DFT results

Within r2SCAN, Y2Co5GaB2 (P4/mbm) is found to have a ρ × λ (worst axis) of 51.5 ×10⁻¹⁶ Ω m² and a transport spin polarization Pt of -9 %. CrAl2 (Pnma) was studied in r2SCAN, where its ρ × λ (worst axis) equals 40.6 ×10⁻¹⁶ Ω m². Ta2Rh2Pt (C2/m) was studied in r2SCAN, where its ρ × λ (worst axis) equals 15.4 ×10⁻¹⁶ Ω m². Pd5In (Cmmm) was studied in r2SCAN, where its ρ × λ (worst axis) equals 12.7 ×10⁻¹⁶ Ω m². Within r2SCAN, Sc3Zn7Ga4 (C2/m) is found to have a ρ × λ (worst axis) of 32.2 ×10⁻¹⁶ Ω m². Within r2SCAN, MgZrPd6 (P4/mmm) is found to have a ρ × λ (worst axis) of 15.0 ×10⁻¹⁶ Ω m². Within r2SCAN, copper(I) phosphate (I-42m) is found to have a ρ × λ (worst axis) of 245 ×10⁻¹⁶ Ω m². ScHf2Rh5 (Pbam) was studied in r2SCAN, where its ρ × λ (worst axis) equals 29.5 ×10⁻¹⁶ Ω m². TaNiPtCu (I-4m2) was studied in r2SCAN, where its ρ × λ (worst axis) equals 46.4 ×10⁻¹⁶ Ω m². Within r2SCAN, Zr3Au4Ge2 (P-62m) is found to have a ρ × λ (worst axis) of 36.6 ×10⁻¹⁶ Ω m². Within r2SCAN+rVV10, CsNiPaTe3 (P21/m) is found to have a ρ × λ (worst axis) of 892 ×10⁻¹⁶ Ω m² and a transport spin polarization Pt of -54 %. Within r2SCAN, Y2Sc4In3C3 (C2/c) is found to have a ρ × λ (worst axis) of 104 ×10⁻¹⁶ Ω m². Ta4Nb5Rh2 (C2/m) was studied in r2SCAN, where its ρ × λ (worst axis) equals 19.5 ×10⁻¹⁶ Ω m². BaPdAuGa2 (P4/nmm) was studied in r2SCAN, where its ρ × λ (worst axis) equals 27.8 ×10⁻¹⁶ Ω m². Y2PdCu3 (Fmmm) was studied in r2SCAN, where its ρ × λ (worst axis) equals 15.8 ×10⁻¹⁶ Ω m². Ba5YSe6 (C2/m) was studied in r2SCAN+rVV10, where its ρ × λ (worst axis) equals 61.0 ×10⁻¹⁶ Ω m². BaCaAg (Pmm2) was studied in r2SCAN, where its ρ × λ (worst axis) equals 34.5 ×10⁻¹⁶ Ω m² and its transport spin polarization Pt equals 1 %. V2RuPt (C2/m) was studied in r2SCAN, where its ρ × λ (worst axis) equals 38.1 ×10⁻¹⁶ Ω m². Zr4SnGeC2 (P-6m2) was studied in r2SCAN, where its ρ × λ (worst axis) equals 67.0 ×10⁻¹⁶ Ω m². BaAu9Zn3 (C2/m) was studied in r2SCAN, where its ρ × λ (worst axis) equals 16.8 ×10⁻¹⁶ Ω m². MoIr2Pt (Ama2) was studied in r2SCAN, where its ρ × λ (worst axis) equals 18.5 ×10⁻¹⁶ Ω m². Within r2SCAN, CoRh3Pt2 (C2/m) is found to have a ρ × λ (worst axis) of 22.5 ×10⁻¹⁶ Ω m². Within r2SCAN, RuPd4 (I4/m) is found to have a ρ × λ (worst axis) of 12.1 ×10⁻¹⁶ Ω m². ScMnB4 (P6/mmm) was studied in r2SCAN, where its ρ × λ (worst axis) equals 13.5 ×10⁻¹⁶ Ω m² and its transport spin polarization Pt equals 3 %. Sc6MgIn5 (Immm) was studied in r2SCAN, where its ρ × λ (worst axis) equals 25.3 ×10⁻¹⁶ Ω m². Within r2SCAN, YMg2Pd4Zn (R-3m) is found to have a ρ × λ (worst axis) of 14.0 ×10⁻¹⁶ Ω m². Within r2SCAN, TmRuB2 (Pnma) is found to have a ρ × λ (worst axis) of 23.4 ×10⁻¹⁶ Ω m². Within r2SCAN, Y2Ni2Ga7Ge (I4mm) is found to have a ρ × λ (worst axis) of 74.1 ×10⁻¹⁶ Ω m². Within r2SCAN, YScHf (Cmcm) is found to have a ρ × λ (worst axis) of 31.6 ×10⁻¹⁶ Ω m². Within r2SCAN, MgPtZn11 (C2/m) is found to have a ρ × λ (worst axis) of 13.3 ×10⁻¹⁶ Ω m². La2Fe2I (P63/mmc) was studied in r2SCAN+rVV10, where its ρ × λ (worst axis) equals 950 ×10⁻¹⁶ Ω m². Pd4Pt7In (P-1) was studied in r2SCAN, where its ρ × λ (worst axis) equals 12.7 ×10⁻¹⁶ Ω m² and its transport spin polarization Pt equals 17 %.